Calculated properties

Q: What does r²SCAN give for the (11-20) surface of trigonal MgCdSSe (P3m1) (12.5 Å film)?
A: The computed band-gap energy is 2.38 eV.